Calculated properties

compound  case  functional  remark  result
a-InGaZnO (In:Ga:Zn = 10:1:1)  O atom (bonded to 2 In and 1 Ga; 2.78 Å from the defect) at an O vacancy holding two H (charge +2; as one H on metal and a hydroxyl; the missing O was bonded to 3 In and 1 Zn; nearest metals In at 1.9 Å, In at 2.3 Å, Zn at 2.6 Å, In at 2.8 Å and In at 3.4 Å)  r2SCAN  not checked against measurements; a learned potential made the glass; without the cell's charged background, about 0.2 eV higher per unit of positive charge; with the core hole its sign may differ  initial-state O 1s binding-energy shift (relative to its element's mean in the defect-free film) 0.17 eV; initial-state O 1s binding-energy shift (relative to the same atom without the defect) 0.29 eV
Ga dangling bond (backed by three N) with added H near the interface of SiO2 on GaN(1-100)  0.6 angstroms inside the GaN from interface 1  r2SCAN  one site in one model; a lower structure may be missing; the passivant doesn't stay bonded at the defect; the defect moves or rebonds away from this site; the same calculation in HSE06 missed its lab check  transition level above valence band of GaN (+2/0) 1.18 eV